- InGaZnO4 (amorphous, quench rate = 270 K/ps), O atom (bonded to 1 In, 1 Ga and 1 Zn; 2.93 Å from the defect) at interstitial H (charge -1; as H on metal; nearest metals Ga at 1.6 Å, Zn at 3.0 Å, In at 3.0 Å, Zn at 3.1 Å and Ga at 3.2 Å): DFT-r2SCAN (remark: not checked against measurements; a learned potential made the glass; usually not the lowest form at this charge; includes a lasting rearrangement of the glass; without the cell's charged background, about 0.2 eV higher per unit of positive charge; with the core hole its sign may differ) ΔEB(O 1s, initial state) with respect to the pristine-film O average -0.44 eV, defect-induced initial-state shift in the O 1s binding energy of the same atom -0.10 eV